We ran WC on Zn2SSe (space group R3m) and found that its theoretical smallest direct gap is 1.298 eV.